Calculated properties

Compound & Symmetry & Case & Functional & Remark & Result \\
\hline
Zn7Al intermetallic & I4/mmm & - & HSE06 & - & density of states within about 0.2 eV of the Fermi level 0.255 states/eV per atom \\
MgHf2Ni9 intermetallic & P4/mmm & Ti replacing Hf (Ti_{Hf}), substituted fraction x = 1/8 & SCAN+rVV10 & doubtful: it includes the strain energy of another functional's geometry & substitution energy 0.19 eV \\
magnesium cadmium mercury sulfide Mg3Cd2HgS6 & Cm & neutral Mg vacancy defect (v_{Mg}) (site 2 of 3), 36-atom supercell, referenced to the pure elements & PBEsol & - & formation energy 5.73 eV \\
HfTaTeSSe2 & C2/m & - & r²SCAN+D3(BJ) & - & density 7.636 g/cm³; mean distance to the nearest neighbour 2.597 Å; lattice constant a 12.57 Å; lattice constant b 7.218 Å; lattice constant c 8.910 Å; β of the conventional cell 133.2 ° \\
lithium yttrium lutetium fluoride Li2YLuF8 & I-4 & - & PBEsol & - & volume 11.6 Å³ per atom \\
Sc2Zr3TiNb2C8 & C2/m & - & PBEsol & - & formation energy -0.76 eV per atom \\
cesium scandium cadmium chloride CsScCdCl6 & P312 & neutral Cd-on-Cl antisite defect (Cd_{Cl}), calculated in a cell of 27 atoms & HSE06 & - & calculated widest gap near the Fermi level 1.995 eV; calculated gap between filled and empty levels 1.103 eV; net spin moment of the cell 1 μB; largest spin moment on one atom 0.180 μB \\
cerium palladium antimonide CePdSb & P6_3/mmc & - & PET-OMat-S (machine-learned potential) & - & bulk modulus 72 GPa \\
calcium tungstate & C2/c & - & r2SCAN & - & lattice constant a 7.413 Å; lattice constant b 11.34 Å; lattice constant c 5.243 Å \\
titanium indium selenide Ti3In2Se6 & C2/m & - & PBEsol & - & calculated band gap 0.00 eV \\
LaPdGa intermetallic & P-62m & (10-10) surface, thickness t = 6.2 Å & HSE06 & - & calculated band gap 0.00 eV \\
In2GaAsSb2 & I-4m2 & (100) surface, thickness t = 11.0 Å & r2SCAN & - & calculated smallest direct gap 0.694 eV \\